We ran MS1 on BaPtZn in P-6m2 and found that its density of states N(E) averaged over approximately E_F ± 0.2 eV is 0.352 states/eV per atom and its average v_F is 5.671 10⁵ m/s.